DFT results

1. aniline adsorbed on hydroxylated wurtzite ZnO(0001), with 5.6 bridging OH per nm², coverage 0.92 per nm², intact: r2SCAN+rVV10 (remark: the slab has an unscreened polarization field; a bond of the surface opens) d_min(N_ads-Zn_surf) 2.17 Å, length of the shortest N-H···O H-bond, measured from the adsorbate H atom to the acceptor 1.93 Å, largest change in N-H bond length on adsorption 0.023 Å